First-principles data

compound & space group & case & theory & remark & energy of formation [eV] \\
\hline
Cd6ZnTe7 & R3m & neutral Te vacancy (site 7 of 7), 42-atom cell, from the pure elements & r2SCAN meta-GGA & - & 2.86 \\
Hf2CSb & P6_3/mmc, #194 & neutral v_Hf center, 32-atom supercell, referenced to the pure elements & r2SCAN meta-GGA & - & 3.60 \\
Rb2MnHgCl6 & R-3, #148 & neutral v_Rb center, 30-atom supercell, referenced to the pure elements & HSE06 hybrid DFT & not the ground state; doubtful: it includes the strain energy of another functional's geometry & 5.07 \\
Ir3InAl2 & P4/mmm & neutral Ir-on-Al antisite, 24-atom cell, from the pure elements & BLYP & doubtful: it includes the strain energy of another functional's geometry & 3.70 \\
MgZn7S7Te & P1, #1 & neutral v_Zn center (site 6 of 7), 32-atom supercell, referenced to the pure elements & DFT-LDA & doubtful: it includes the strain energy of another functional's geometry & 3.79 \\
MgSc2SnN4 & Pmm2, #25 & neutral v_Sn center, 32-atom supercell, referenced to the pure elements & r2SCAN meta-GGA & - & 6.72 \\
MgAu6In & P-6m2 & neutral In interstitial, 24-atom cell, from the pure elements & r2SCAN-L & doubtful: it includes the strain energy of another functional's geometry & 2.37 \\
MgCu3Zn9 & P-1, #2 & neutral Mg_Cu center (next to 2 Cu and 8 Zn), 26-atom supercell, referenced to the pure elements & DFT-LDA & doubtful: it includes the strain energy of another functional's geometry & 0.63 \\
Mn6CN2 & P-31m, #162 & neutral N_i center, 27-atom supercell, referenced to the pure elements & GGA-PBEsol & - & 0.32 \\
ScCuIn & P6_3/mmc, #194 & neutral v_Cu center, 36-atom supercell, referenced to the pure elements & GGA-PBEsol & - & 1.06 \\
PtCuPS2 & Cmc21 & neutral S vacancy (next to 2 Cu and 2 Pt), 30-atom cell, from the pure elements & r2SCAN+SOC & doubtful: it includes the strain energy of another functional's geometry & 2.32 \\
Pt5Al & P-62m & neutral H interstitial, 36-atom cell, Al-rich & DFT-LDA & doubtful: it includes the strain energy of another functional's geometry & 0.04 \\
Al4PAsSb2 & Amm2, #38 & neutral v_As center, 48-atom supercell, referenced to the pure elements & GGA-PBEsol & doubtful & 3.30 \\
CuIn2 & I4_1/acd, #142 & neutral In_Cu center, 24-atom cell, Cu-rich growth conditions & HSE06 hybrid DFT & doubtful: it includes the strain energy of another functional's geometry & 1.16 \\
Sr2Ag3In6 & P31m, #157 & neutral H_i center, 33-atom supercell, referenced to the pure elements & HSE06 hybrid DFT & doubtful: it includes the strain energy of another functional's geometry & 0.41 \\
InGa3Sb4 & R3m, #160 & neutral v_Sb center (site 1 of 8), 48-atom supercell, referenced to the pure elements & DFT-LDA & doubtful: it includes the strain energy of another functional's geometry & 3.33 \\